First-principles data

We ran r2SCAN + spin-orbit coupling on Fe2Co3Al (Cmmm) and found that its orbital moments (spins along a, Fe) is 0.048 μB and its orbital moments (spins along b, Fe) is 0.049 μB.

We ran r2SCAN + spin-orbit coupling on CaMn2As2 (I4/mmm) and found that its orbital moments (spins along c, Mn) is 0.018 μB and its orbital moments (spins along a, Mn) is 0.015 μB.

We ran r2SCAN + spin-orbit coupling on Co5Si (C2/m) and found that its orbital moments (spins along [1 0 −4], Si) is -0.002 μB.

When Na3Cd2FeO6 (C2/m) is calculated with r2SCAN + spin-orbit coupling, the orbital moments (spins along [0.33 0.08 1], Fe) is 0.007 μB and the orbital moments (spins along [0.45 1 −0.26], Fe) is 0.008 μB.

We ran r2SCAN + spin-orbit coupling on CrMnPd14 (P4/mmm) and found that its orbital moments (spins along c, Cr) is 0.028 μB, its orbital moments (spins along c, Mn) is 0.015 μB, its orbital moments (spins along [110], Cr) is 0.030 μB and its orbital moments (spins along [110], Mn) is 0.016 μB.

We ran r2SCAN + spin-orbit coupling on Ni3RhCu2 (C2/c) and found that its orbital moments (spins along [0.14 0 1], Rh) is 0.031 μB and its orbital moments (spins along [−0.92 0 1], Rh) is 0.021 μB.

We ran r2SCAN + spin-orbit coupling on V4Cr3Ir (P4/mmm) and found that its orbital moments (spins along c, Ir) is 0.046 μB and its orbital moments (spins along a, Ir) is 0.044 μB.

When TlGeRuO6 (P312) is calculated with r2SCAN + spin-orbit coupling, the orbital moments (spins along [0.05 0 1], Ru) is -0.017 μB, the orbital moments (spins along [0.05 0 1], O) is 0.004 μB and the orbital moments (spins along [1 0 −0.05], Ru) is -0.010 μB.

We ran r2SCAN + spin-orbit coupling on FePt3 (Cmmm) and found that its orbital moments (spins along c, Fe) is 0.074 μB and its orbital moments (spins along b, Fe) is 0.068 μB.

When FeNbTe2 (Pmna) is calculated with r2SCAN + spin-orbit coupling, the orbital moments (spins along b, Nb) is 0.003 μB and the orbital moments (spins along a, Nb) is 0.036 μB.

When manganese selenophosphate (R-3) is calculated with r2SCAN + spin-orbit coupling, the orbital moments (spins along c, Mn) is 0.010 μB and the orbital moments (spins along a, Mn) is 0.015 μB.

When vanadium tetraphosphide (C2/m) is calculated with r2SCAN + spin-orbit coupling, the orbital moments (spins along [1 0 −0.40], V) is -0.006 μB.